Simulation summary

| crystal | space group | system | theory | remark | result |
|---|---|---|---|---|---|
| monoclinic HfO2 | P21/c | interstitial Rh, charge -1, atom: O with 1 Rh at 2.02 Å and 3 Hf at 2.10 to 2.19 Å, 2.0 Å from the defect | r2SCAN ΔSCF | such values missed their lab check | oxygen 1s core-electron binding energy minus its value at the same site in the defect-free lattice 0.23 eV; O 1s XPS chemical shift vs. the mean of all oxygen sites in the defect-free crystal -0.01 eV; initial-state term of ΔE<sub>B</sub>(O 1s) (defective minus perfect crystal, same site) 0.50 eV; ΔE<sub>B</sub>(O 1s) due to final-state effects (vs. the same site in the pristine host) -0.27 eV |
| 3C-SiC | F-43m | Cl on C's site, charge +1 | HSE06 (partly with r2SCAN force constants) + T-matrix | not checked against measurements; the defect's scattering is probably a little low; a weak resonance can come from the cell's size; from a small supercell, whose images affect the defect strongly | resonant frequency of phonon–defect scattering 5.8 THz |
| Si(100)-(2×1), with one Cl on each dimer atom | - | reaction SnCl4 → SnCl3* + Cl* (opening one of the surface's Si-Si bonds), 1.18 nm² cell, gas at 10 Pa | transition-state theory on optB88-vdW//r2SCAN+rVV10 | r2SCAN+rVV10 missed its lab check on sticking probabilities; a lower path may exist; its electronic state is in doubt; the product can fall back, so it assumes a further step that takes 1 s | log10(r<sub>net</sub> / s⁻¹) per site at 150 °C, competing reactions neglected -25.7; log10(r<sub>net</sub> / s⁻¹) per site at 250 °C, competing reactions neglected -23.2; log10(r<sub>net</sub> / s⁻¹) per site at 350 °C, competing reactions neglected -21.5; log10(r<sub>net</sub> / s⁻¹) per site at 450 °C, competing reactions neglected -20.2 |
| free pair of neutral carbon and iodine atoms | - | positive sign corresponds to δ+ on I, lowest electronic state obtained | scalar-relativistic r2SCAN | - | dipole moment function μ(R) at R = 1.1 Å 2.62 D; dipole moment function μ(R) at R = 1.2 Å 3.17 D; dipole moment function μ(R) at R = 1.3 Å 3.46 D; dipole moment function μ(R) at R = 1.4 Å 3.55 D; dipole moment function μ(R) at R = 1.5 Å 3.48 D; dipole moment function μ(R) at R = 1.6 Å 3.30 D |